DFT results

## CH3CH2OH* on CO-precovered Ru(0001), 9.8 CO nm⁻², supercell area of 1.02 nm²
rev-vdW-DF2 results
nearest surface Ru distance from adsorbate O: 2.23 angstrom
length of the longest C-H bond within the adsorbed species: 1.10 angstrom
length of the C–C bond in the adsorbed state: 1.51 angstrom
C–O bond distance in the adsorbate: 1.47 angstrom
O–H bond distance in the adsorbate: 0.98 angstrom